silver aluminum gallium sulfide (Ag2AlGaS4) [No. 121] by r²SCAN -> atomic volume 21.3 Å³/atom
NiPdYBaO5 [No. 99] by PET-OMat-S (machine-learned potential) -> lowest optical phonon frequency at Γ (imaginary shown as negative) 65.60 cm⁻¹
indium scandium zinc oxide (InScZnO4) [No. 160], +2% biaxial strain in the (0001) plane, other dimensions held by PBEsol -> electron effective mass m* 0.25 m₀
Cu2MgSiSSe3 [No. 8], -0.8% biaxial strain in the (001) plane by r²SCAN -> electron effective mass m* 0.19 m₀
Mn-Pd-Cu-Ni compound MnPd4Cu3Ni [No. 42], at 6 GPa by PBEsol -> atomic volume 12.5 Å³/atom
uranium palladium antimonide (UPdSb2) [No. 129] by PBEsol+D3(BJ) -> atomic volume 20.9 Å³/atom
Mn-Fe-Ni compound MnFe4Ni3 [No. 25] by r²SCAN -> calculated band-gap energy 0.00 eV
Ta-Pd compound Ta3Pd [No. 65], at 8 GPa by HSE12s -> near-Fermi-level density of states (DOS, window half-width ≈ 0.2 eV) 0.764 states/eV per atom, average Fermi velocity 4.788 10⁵ m/s, GH 56.59 GPa, aggregate Young's modulus Y (VRH) 157.5 GPa, Voigt-Reuss-Hill Poisson ratio ν_VRH 0.391, longitudinal sound velocity vl (polycrystalline) 4.406 km s⁻¹